Computed values

ωB97M-V//ωB97X-D3(BJ) gives the gas-phase dissociative electron attachment e⁻ + AlH(NH2)2 → Al(NH2)2⁻ + H (remark: not checked against measurements) a thermochemical threshold at 0 K of 2.70 eV.
transition-state theory on optB88-vdW//r²SCAN+rVV10 predicts that the reaction Ru(EtCp)2 → Ru(EtCp)* + EtCp* (Ru(EtCp)2 = bis(ethylcyclopentadienyl)ruthenium) at a full inhibitor layer of butanal (bound by butanal → C4H7O* + ½ H2; 6.1 per nm²) on clean Co(0001) (10 Pa gas pressure, 1.47 nm² cell) (remark: not checked against measurements; a structure isn't fully relaxed; a surface atom is drawn up, over an unknown barrier; from a constrained structure, not a true saddle; the top may be a constrained point on the way into the layer; with estimated vibrations) has a log10 of the surface reaction rate constant relative to the adsorbed state, k in s⁻¹, T = 250 °C of -31.4.
rev-vdW-DF2//r²SCAN+rVV10 gives the reaction Ga(OCH3)* + F* + CH3OH(g) → Ga(OCH3)2* + HF(g) at a top Ga atom (originally bonded to 3 F and 2 O) on fluorinated β-Ga2O3(010), θ(F) = 11.6 nm⁻² (simulation cell with a 1.37 nm² cross-section parallel to the surface) (remark: not checked against measurements; the surface is metastable, as it has a lower form) a reaction energy of the ligand's uptake of -0.11 eV.
LAK on r²SCAN geometries gives an O atom (bonded to 1 In and 3 Zn; 3.85 Å from the defect) at interstitial H (charge -1; as a hydroxyl; nearest metals Zn at 2.2 Å, Zn at 2.3 Å, In at 2.5 Å, In at 2.6 Å and In at 2.6 Å) in amorphous In-Zn oxide (In:Zn = 1:3) (remark: such values missed their lab check; a learned potential made the glass; it may ionize in a larger cell; metals trap two of the electrons, and in HSE06 such forms are almost never as stable as charge +1; includes a lasting rearrangement of the glass) a C_Q(¹⁷O) of 1.95 MHz.